According to DFT-PBEsol, barium lead arsenide (Ba₂PbAs₂) in Cmc2₁ (remark: doubtful: the gap is so narrow that the bands may be inverted) has an electron effective mass m* of 0.37 m_e.